Calculated properties

Bi6TiF22 (space group P-1) | r2SCAN | net magnetization 0.00 Bohr magnetons per atom
LiHg<sub>2</sub>GaTe<sub>4</sub> (space group #82) | r²SCAN+rVV10 | net magnetization 0.00 Bohr magnetons per atom
GaTi<sub>8</sub>N<sub>4</sub> (space group #87) | r2SCAN | net magnetization 0.00 Bohr magnetons per atom
Cu<sub>27</sub>Se<sub>16</sub> (space group #3) | r2SCAN | net magnetization 0.00 Bohr magnetons per atom